Calculated properties

ωB97X-D3(BJ) gives gaseous Mo(CO)5(PMe3)⁺ (doublet, cation of: pentacarbonyl(trimethylphosphine)molybdenum) a ∠(C–Mo–P)_max of 175 deg.
ωB97X-D3(BJ) gives gaseous Mo(CO)4(PF3)⁺ (doublet, cation of: tetracarbonyl(trifluorophosphine)molybdenum) a ∠(C–Mo–P)_max of 179 deg.
ωB97X-D3(BJ) gives gaseous Mo(CO)5(PMe3)⁻ (doublet, anion of: pentacarbonyl(trimethylphosphine)molybdenum) (remark: more diffuse functions might bind the anion more; the ion is at best metastable) a ∠(C–Mo–P)_max of 179 deg.